DFT results

We ran transition-state theory on optB88-vdW//r²SCAN+rVV10 on MoCl5 adsorbed on a full inhibitor layer of tris(dimethylamino)(methyl)silane (bound by SiMe(NMe2)3 + H* → SiC5H15N2* + C2H7N; 1.4 per nm²) on OH-terminated amorphous SiO2 (4.1 OH nm⁻²) (1.45 nm² cell) (remark: not checked against measurements; one patch of a glass that a learned potential made; the adsorbed precursor is ionized, so this holds only at about one per cell; the slab has a lower form; with estimated vibrations) and found that its Arrhenius desorption activation energy of the intact molecule at 400 °C is 0.84 eV, its lg(k_des/s⁻¹), molecular desorption, T = 250 °C is 8.5, its lg(k_des/s⁻¹), molecular desorption, T = 400 °C is 10.3 and its lg(k_des/s⁻¹), molecular desorption, T = 550 °C is 11.4.